First-principles data

At the PET-OMat-S (machine-learned potential) level, Mg2PdZn (P4/mmm) (-2% [110] uniaxial strain) shows a volume of 16.9 Å³ per atom. According to MACE-MPA-0 (machine-learned potential), Ga6P5As (Pmm2) (biaxially strained by +1.6% in the (100) plane) has a volume of 21.8 Å³ per atom.